orthorhombic Nb3SiN (space group #63), (110) surface, film thickness 12.5 Å by HSE06 => density of states within about 0.2 eV of the Fermi level 0.394 states/eV per atom
LaPdGeP (space group P4/nmm), (100) surface, 10.4 Å film by vdW-DF-cx (remark: doubtful: it includes the strain energy of another functional's geometry) => surface energy 1.41 J/m²